DFT results

Calculations on La2RuCu3 (R-3m) with SevenNet-0 (machine-learned potential) yield a C44 of 22.56 GPa, a Poisson's ratio (Voigt–Reuss–Hill average) of 0.416, a polycrystalline P-wave velocity of 3.745 km/s, an aggregate shear-wave velocity VS of 1.418 km/s and a ΘD (elastic) of 181.4 K. Calculations on B3PAsSb (P3m1) with PET-OMAD-S (machine-learned potential) yield a C44 of 85.74 GPa, a Poisson's ratio (Voigt–Reuss–Hill average) of 0.202, an empirical-model Hv of 14.56 GPa, a polycrystalline P-wave velocity of 7.156 km/s, an aggregate shear-wave velocity VS of 4.372 km/s and a ΘD (elastic) of 592.7 K. Calculations on CuIn₃P₂Te₂ (#115) with PET-MAD-S 1.6 (machine-learned potential) yield a C44 of 34.26 GPa, a Poisson's ratio (Voigt–Reuss–Hill average) of 0.308, a polycrystalline P-wave velocity of 4.040 km/s, an aggregate shear-wave velocity VS of 2.128 km/s and a ΘD (elastic) of 233.7 K. Calculations on NiCo₂Si₂ (#156) with PET-OMat-S (machine-learned potential) yield a C44 of 56.18 GPa, a Poisson's ratio (Voigt–Reuss–Hill average) of 0.336, a polycrystalline P-wave velocity of 6.677 km/s, an aggregate shear-wave velocity VS of 3.317 km/s and a ΘD (elastic) of 485.3 K. Calculations on B₂PBi (#160) with PET-OMAD-S (machine-learned potential) yield a C44 of 57.49 GPa, a Poisson's ratio (Voigt–Reuss–Hill average) of 0.262, a polycrystalline P-wave velocity of 5.400 km/s, an aggregate shear-wave velocity VS of 3.066 km/s and a ΘD (elastic) of 406.7 K. Calculations on Ti₄WCo₃ (#123) with SevenNet-l3i5 (machine-learned potential) yield a C44 of 14.76 GPa, a Poisson's ratio (Voigt–Reuss–Hill average) of 0.436, a polycrystalline P-wave velocity of 4.856 km/s, an aggregate shear-wave velocity VS of 1.633 km/s and a ΘD (elastic) of 229.8 K. With PET-OMat-S+D3(BJ) (machine-learned potential), we obtain for VNO₅ (#129) a C44 of 16.04 GPa and a Poisson's ratio (Voigt–Reuss–Hill average) of 0.292. With PET-OMat-S (machine-learned potential), we obtain for AlB₄As₅ (#160) a C44 of 71.30 GPa, a Poisson's ratio (Voigt–Reuss–Hill average) of 0.197, an empirical-model Hv of 11.91 GPa, a polycrystalline P-wave velocity of 6.656 km/s, an aggregate shear-wave velocity VS of 4.088 km/s and a ΘD (elastic) of 537.1 K.